Calculated properties

trigonal ordered Sn₀.₅Si₀.₅C (P3m1, #156), ordering with P3m1 symmetry, 25% of pairs unlike | PET-OMat-S (machine-learned potential) | energy difference ΔE with respect to the P63mc ordered configuration: 15.91 meV per atom
HfZrC2 (R-3m) | vdW-DF-cx | DOS within ~0.2 eV of EF: 0.147 states/eV per atom
wurtzite GaN (P63mc) | PBE | G_Hill: 104.4 GPa | Young's modulus (Voigt–Reuss–Hill average): 260.1 GPa | C11: 323.0 GPa | C12: 111.1 GPa | C13: 77.75 GPa [observed: shear modulus 121 GPa (wurtzite, single crystal, indentation), Young's modulus 305 GPa (hexagonal, Voigt average of measured single-crystal stiffnesses), C11 390 GPa (wurtzite, single crystal, bulk), C12 145 GPa (298 K), C13 106 GPa (wurtzite, single crystal, bulk)]
molybdenum ditelluride, free-standing 2D crystal | PBE | DOS within ~0.2 eV of EF: 0.231 states/eV per atom